Calculated properties

Formula, Space group, Functional, Remark, Net magnetic moment [μB/atom]
CoFeV6N8, P3m1, r2SCAN, the magnetic order is undecided, 0.19
fluorite-type PtAl2, Fm-3m, r2SCAN, -, 0.00
Ta8Na3N12, "C2/m, #12", r2SCAN, -, 0.00
BeZnSi2N4, "Pc, #7", r2SCAN+rVV10, -, 0.00
BiNb2Zr, "P4/nmm, #129", r2SCAN, -, 0.00
MoZr2C3, "P6_3/mmc, #194", r2SCAN, -, 0.00
Ta2Ti5Si2N10, "R-3m, #166", r2SCAN, the magnetic order is undecided, 0.00
RuNiP, "P-62m, #189", r2SCAN, the magnetic order is undecided, 0.00
Ag12Ge6OS12, P1, r2SCAN, -, 0.00
SnCdAg2Se4, "Pc, #7", r2SCAN+rVV10, -, 0.00
PbCd2HfO6, P21/c, r2SCAN, -, 0.00
Al2Ga2TcRe3Si4, "P4mm, #99", r2SCAN, -, 0.00